DFT results

Crystal	Symmetry	Case	Theory	Remark	Lowest antisite pair formation energy [eV]
ScRhGe	Ima2	-	r2SCAN	-	2.39
YCoAl$_{2}$	Cmcm	elements: metals	r2SCAN	-	1.11
Sr$_{5}$Ge$_{2}$Te$_{2}$	Cmce	elements: metals	r2SCAN	-	1.91
Tb$_{3}$Al$_{2}$	P4$_{2}$/mnm	-	r2SCAN	-	1.52
sulvanite Cu3NbTe4	P-43m	elements: metals	r2SCAN	another defect is cheaper	2.89
MgRh$_{2}$Si	Fm$\bar{3}$m	elements: metals	r2SCAN+rVV10	-	0.28
MgMoN$_{2}$	P$\bar{6}$m2	elements: metals	r2SCAN	-	4.98
Ca2Al2Ge2Te	R-3m	elements: metals	r2SCAN	-	2.28
CsCdAs	P6$_{3}$/mmc	-	r2SCAN+rVV10	-	1.92
CsBi$_{2}$CuSe$_{4}$	Cmc2$_{1}$	elements: metals	r2SCAN+rVV10	-	1.55
Fe7Ir6Sb7	R3	elements: metals	r2SCAN	-	1.26
Ba$_{2}$InSb$_{2}$F	P4$_{2}$/mcm	elements: metals	r2SCAN+rVV10	another defect is cheaper	2.80
arsenopyrite-type RuSbS	-	elements: metals	r2SCAN+rVV10	-	5.28
NaMgSb	P4/nmm	elements: metals	r2SCAN+rVV10	-	1.32
FeSn$_{3}$	Cmce	-	r2SCAN	-	1.71
Al$_{3}$BC	P6$_{3}$cm	elements: metals	r2SCAN	-	5.37
yttrium disilicide (YSi$_{2}$)	P4$_{2}$/mmc	elements: metals	r2SCAN	another defect is cheaper	2.78
Sb$_{2}$TeSe$_{2}$	Pnma	elements: metals	r2SCAN+rVV10	-	1.21
Zr$_{6}$Ni$_{7}$Sn$_{6}$	P3m1	-	r2SCAN	another defect is cheaper	1.52
Ge$_{2}$MoN$_{4}$	P6$_{3}$/mmc	elements: metals	r2SCAN	-	6.98
ThAl2	P6/mmm	elements: metals	r2SCAN	another defect is cheaper	4.74
In4Te3Se	P2/c	-	r2SCAN+rVV10	-	1.07
AcAl$_{4}$	P$\bar{6}$m2	-	r2SCAN	-	4.35
NaTaSe$_{2}$	P$\bar{6}$m2	elements: metals	r2SCAN+rVV10	-	6.30